[RPBE on r²SCAN geometries] Si(100)-(2×1) with Cl-saturated dimers (1 Cl on each dimer Si), one impact of a neutral 35 eV Ar atom, incident along the normal, aimed at a point 0.1 Å from the highest atom, which is Cl, on a line that passes 0.10 Å from Cl 1.9 Å above the top and 0.67 Å from Si at the top, slab at 0 K, at the moment of the greatest force on the projectile (remark: not checked against measurements; one trajectory, not a mean): potential energy (relative to the slab at rest and the projectile far away) = 18.80 eV